First-principles data

AuCuSb2Se4 in I-4 / r2SCAN+D3(BJ) / mean atomic volume 28.0 Å³/atom
GaAl2P3 (gallium aluminum phosphide) in Imm2 / PBEsol / mean atomic volume 20.4 Å³/atom
CaBiO2Cl in Cmcm / LDA / mean atomic volume 17.4 Å³/atom
MgZn6Se6Te in R3m / r2SCAN / mean atomic volume 24.1 Å³/atom
Ag3In2GaTe6 (silver indium gallium telluride) in C2 / LDA / mean atomic volume 31.0 Å³/atom
MgCd2HgTe4 (magnesium cadmium mercury telluride) in P-42m / r2SCAN / mean atomic volume 34.9 Å³/atom
CaNb2O5 (calcium niobium oxide) in Pmmn / r2SCAN / mean atomic volume 13.7 Å³/atom
Sr2Al2O5 in C2/m / PBEsol / mean atomic volume 12.6 Å³/atom
intermetallic Pd2AuZn6 in P-62m / rev-vdW-DF2 / mean atomic volume 15.0 Å³/atom
intermetallic In2GaBi3 in Cm / r2SCAN / mean atomic volume 28.8 Å³/atom
intermetallic LaZrPd2 in P4/mmm / r2SCAN+SOC / mean atomic volume 21.5 Å³/atom
Cu2ZnI4 (copper zinc iodide) in I-42m, +1% strain applied along the [100] axis / PBEsol / mean atomic volume 29.9 Å³/atom